DFT results

Task: estimate the PBEsol result for tetragonal Ga₃Sc₅ in P4/mmm.
Answer: average volume per atom 19.6 Å³ per atom

Q: What does PBEsol give for CsKGe2Sb2 in P3m1?
A: The K_0 is 28 GPa.

Task: estimate the DSH result for monoclinic C₆H₂Cl₂O₄ in P2₁/c (at 6 GPa).
Answer: calculated minimum direct band gap 2.472 eV

Task: estimate the PBEsol result for trigonal Ga₂AlCo₂ in P3̄m1 (remark: without LO-TO splitting).
Answer: highest Γ-point phonon frequency 380 cm^-1

Q: What does PBEsol give for rhombohedral Hg₂Mg₃STe₄ in R3m (+3% uniaxial strain along [1-100])?
A: The average volume per atom is 31.9 Å³ per atom.

Task: estimate the PBEsol result for rhombohedral HgMg₄Se₅ in R3̄m (remark: without LO-TO splitting).
Answer: highest Γ-point phonon frequency 318 cm^-1

Q: What does PET-OMat-S (machine-learned potential) give for trigonal C₄GeSi₇ in P3m1 (remark: without LO-TO splitting)?
A: The highest Γ-point phonon frequency is 893 cm^-1.

Q: What does PET-OMAD-S (machine-learned potential) give for monoclinic Zn₆HgCdTe₈ in Cm (-3% uniaxial strain along [010])?
A: The strain energy is 4.426 meV/atom and the axial stress under uniaxial loading (tensile positive) is -1.623 GPa.